DFT results

According to r2SCAN+U, a V_Sr (q = 0) center in SrMn7O12 (space group Im-3, No. 204) (strontium-rich environment) has an E_f (unrelaxed) of 8.07 eV and a ΔM_net of -2 μB.
According to r²SCAN, Ag3Sn(101) surface (space group I4/mmm, No. 139) (top layer half a layer of Ag, then Ag and Sn) has an outward shift δz of outer Ag atoms with respect to mid-slab of -0.46 Å.
At the r²SCAN level, a neutral Si vacancy in Sr3Al2Si2 (space group Immm) (Si-rich) shows an E_f (unrelaxed) of 2.68 eV.
According to r2SCAN with HSE06 band edges, F on O's site in BaGeTeO6 (space group P312) (in the growth that favours it most) (remark: further charges may be stable) has a midgap formation energy of 0.52 eV.
At the r²SCAN level, Ti3TaO8(001) surface (space group P2, No. 3) (top layer 2 O, then Ti and Ta, from the bulk band edges) shows a CBM depth below vacuum of 4.10 eV.
At the r2SCAN+rVV10 level, a V_P (q = 0) center in Sr4P2Se (space group Fd-3m, No. 227) (phosphorus-rich environment) shows an E_f (unrelaxed) of 3.61 eV.
At the r2SCAN+rVV10 with HSE06 band edges level, a V_Ca center in SrCaSe2 (space group P4/nmm, No. 129) shows a zero-phonon line (ZPL) for electron capture at q = -1 of 1.96 eV, a Franck–Condon relaxation energy on electron trapping by the -1 charge state of 0.61 eV, an average vibrational quantum for electron capture by a centre of charge -1 of 21 meV, a Huang–Rhys factor S (lower bound, electron capture, q = -1) of 29.3, a classical electron capture barrier for charge state -1 of 0.76 eV and a peak emission energy Eem for electron capture at charge -1 (if radiative) of 1.35 eV.
According to r²SCAN, SrAgZn(110) surface (space group Imm2, No. 44) (top layer half a layer of Sr, then Ag) has a mean of the two principal surface stresses (tension positive) of 0.3 N/m.
According to r²SCAN, Heusler Au2MnAl(111) surface (top layer Al, then Au) has an E_vac − EF of 4.52 eV.
At the r2SCAN+rVV10 with HSE06 band edges level, a C_Sb center in Sr5Al2Sb6 (space group Pnma, No. 62) (8d site (0.17, 0.56, 0.17), growth conditions most favorable to the defect) shows a midgap formation energy of 2.52 eV.
According to r2SCAN with HSE06 band edges, Sn on Ga's site in Ga2SiSe (space group I-42d) (in the growth that favours it most) has a midgap formation energy of 1.00 eV.
At the r2SCAN+rVV10 level, PtGeTe4 (space group C2/m) shows a layer exfoliation energy of 24.6 meV Å⁻², an exfoliation energy of 115 meV/atom, an exfoliation energy of the unrelaxed monolayer of 29.5 meV Å⁻², an exfoliation energy E_exf referenced to a more stable stacking sequence of 26.6 meV Å⁻² and a monolayer work function of 4.89 eV.